monoclinic HfO2 in P21/c, Sn on Hf's site next to interstitial N, charge +3, atom: Sn with 6 O at 1.96 to 2.34 Å and 1 N at 2.29 Å, part of the defect by HSE06 ΔSCF on r²SCAN geometries (remark: such values missed their lab check, which had only other elements) -> Sn 3d binding energy minus that of tin substituting for hafnium in charge state 0 0.71 eV